According to r2SCAN, Y$_{8}$GeP$_{3}$S$_{4}$ (space group R-3m, rhombohedral) has a free-carrier plasma frequency of 4.55 eV, a Fermi-surface rms average of v$_{F}$ of 8.26 ×10⁵ m/s, an interconnect figure of merit ρλ of 19.8 ×10⁻¹⁶ Ω m², a ħω_p,min of 4.46 eV, a maximum plasma energy ħω_p of 4.59 eV and a resistivity–mean free path product along the best axis of 19.6 ×10⁻¹⁶ Ω m².
At the r2SCAN level, Ca3Pt3Ga8 (space group C2/m) shows an unscreened intraband plasma energy of 3.71 eV, a minimum unscreened plasma energy over polarizations of 2.58 eV, a first (lowest) plasmon energy of 14.17 eV, a plasmonic FOM (−Re ε/Im ε) at 633 nm of 0.14, a solar-weighted absorptance of an optically thick sample of 37 % and a visible light transmission (VLT) through a 10 nm film of 21 %.
At the r2SCAN level, Ti$_{4}$InC$_{2}$Te (space group P-6m2, hexagonal) shows a real permittivity ε′ at 633 nm of 1.1 and an optical dielectric constant (imaginary part, 633 nm) of 19.
At the r2SCAN level, Ba$_{4}$SrNb$_{3}$O$_{12}$ (space group Im-3m, cubic) shows a μ$_{0M}$ of 0.038 T and a spin polarization at the Fermi level of 80 %.
According to r2SCAN+rVV10, CaSn$_{4}$Se$_{5}$ (space group Immm, orthorhombic) has an energy spacing of the two uppermost valence bands of 0.68 eV.
According to r2SCAN, LaCuAu (space group P-6m2, hexagonal) has a modulus of elasticity in shear of 18.8 GPa, a modulus of elasticity of 52.4 GPa, a Poisson ratio (ν) of 0.39, a density of 9.79 g cm⁻³, a bulk modulus under hydrostatic loading of 77.7 GPa and a universal anisotropy of 0.59.
According to r2SCAN, 119Sn Mössbauer spectroscopy of PdAu$_{6}$Sn (space group P-6m2, hexagonal) has an isomeric shift of Sn referred to CaSnO$_{3}$ or SnO$_{2}$ of 2.16 mm/s, a ΔE$_{Q}$(Sn) of -0.12 mm/s, a zz component of the Sn electric-field-gradient tensor in its principal axis system of 1.47 ×10²¹ V/m² and a η$_{Q}$(Sn) of 0.00.
At the r2SCAN+rVV10 level, RuSe2 (space group C2/m) shows an electron effective mass parallel to the layers of 1.7 m₀, an n-type DOS effective mass of 3.3 m₀, an effective density of states in the conduction band at 300 K of 1.5e+20 cm⁻³, an energy separation between the two lowest conduction bands of 0.34 eV, a valence-band hole effective mass of 0.68 m₀ and an intralayer hole effective mass of 0.83 m₀.
At the r2SCAN level, Sc$_{4}$Pd$_{2}$CuZn (space group R-3m, rhombohedral) shows a calculated band gap E$_{g}$ of 0.00 eV.
At the r2SCAN level, AgPtAuF$_{6}$ (space group P-31c, trigonal) shows an energy above the convex hull of 93 meV per atom, an atomisation energy per atom of 3.14 eV atom⁻¹, a density of 7.72 g cm⁻³ and an energy of formation including the spin-orbit interaction of -1.221 eV atom⁻¹.
According to r2SCAN, AgMg$_{3}$(CO$_{3}$)$_{4}$ (space group C2, monoclinic) has a 44 component of the elastic stiffness tensor in Voigt notation of 37.8 GPa, a 55 component of the elastic stiffness tensor in Voigt notation of 64.6 GPa, a 66 component of the elastic stiffness tensor in Voigt notation of 74.9 GPa, a 15 component of the elastic stiffness tensor in Voigt notation of -21.5 GPa, a 25 component of the elastic stiffness tensor in Voigt notation of -12.7 GPa and a 35 component of the elastic stiffness tensor in Voigt notation of -40.5 GPa.
At the r2SCAN+rVV10 level, RbNaS (space group P4/nmm) shows a bulk-to-shear modulus ratio of 2.01, a longitudinal speed of sound of 3.91 km/s, a transverse sound velocity of 2.14 km/s, an average sound velocity of 2.39 km/s, a Debye temperature θ$_{D}$ of 236 K and a minimum lattice thermal conductivity of 0.50 W m⁻¹ K⁻¹.
According to r2SCAN, La$_{4}$PdCu (space group P4/mcc, tetragonal) has an average La Bader charge of 0.68 e, an average Pd Bader charge of -1.45 e and an average Cu Bader charge of -1.28 e.
According to r2SCAN, Nb$_{2}$RuAu (space group P4/mmm, tetragonal) has an average Nb Bader charge of 1.00 e, an average Ru Bader charge of -0.70 e and an average Au Bader charge of -1.30 e.
At the r2SCAN level, Y$_{2}$B$_{5}$ (space group C2/c, monoclinic) shows an Y-4d N(E$_{F}$) per eV per Y atom of 0.40 and a B-2p N(E$_{F}$) per eV per B atom of 0.079.
At the r2SCAN+rVV10 level, La$_{6}$AsP$_{2}$S$_{3}$ (space group C2/m, monoclinic) shows an average La Bader charge of 1.65 e, an average As Bader charge of -1.75 e, an average P Bader charge of -1.83 e and an average S Bader charge of -1.49 e.